[r2SCAN ΔSCF] wurtzite GaN, indium–magnesium complex (InGa–MgGa), charge -1, atom: Mg with 4 N at 2.02 to 2.04 Å, part of the defect (remark: such values missed their lab check, which had only other elements; the frozen core may make Mg's shifts 10 to 20% too large): Mg 2p core-level binding energy shift relative to substitutional Mg on the Ga site in charge state -1 = -0.04 eV, Mg 2p BE shift due to initial-state effects, relative to the Mg-on-Ga defect at q = -1 = -0.03 eV, Mg 2p XPS shift due to final-state effects (referenced to magnesium substituting for gallium in the -1 charge state) = -0.01 eV
[HSE06-D3(BJ)//r2SCAN+rVV10] hydroxylated bixbyite In2O3(111), with 3.4 bridging OH per nm², reaction O-GaCl2* + H2O → O-GaCl(OH)* + HCl (co-reactant's ligand exchange; following O-H* + GaCl3 → O-GaCl2* + HCl; the grafted Ga is bonded to one O and one OH of the surface), 1.78 nm² cell (remark: not checked against measurements): precursor-state adsorption energy before reaction (negative = bound) = -1.02 eV, energy of reaction between isolated reactants and isolated products = 0.73 eV, E_rxn with the gaseous product still adsorbed, relative to the separated reactants = 0.24 eV, energy of desorption of the gaseous product = 0.48 eV
[HSE] ordered Mg0.5Zn0.5Se (P-4m2), substitutional boron on the magnesium site (BMg), alloy with an ordered atomic arrangement (remark: this method missed its lab check): highest stable charge state = 1 e, lowest charge state that is stable = 0.00 e
[r²SCAN] Ta4N3 (I4/mmm), migration of the hydrogen interstitial, highest TS for 2D diffusion in the (001) plane, H coordination: 2 Ta + 1 N (remark: rough, from a coarse k-mesh): trace of the relaxation volume tensor = 4.8 Å3